Calculations on Y$_3$ScSn$_2$C (Immm) with DFT (r2SCAN) yield a first-neighbor distance r(Sc–C) of 2.28 Å, a first-neighbor distance r(Y–C) of 2.38 Å and a first-neighbor distance r(Y–Sn) of 3.18 Å.